compound & symmetry & functional & net magnetic moment [μB per atom] \\
\hline
monoclinic ordered PbSnSe$_{1.8}$S$_{0.2}$ & No. 8 & vdW-DF3-opt2 & 0.00 \\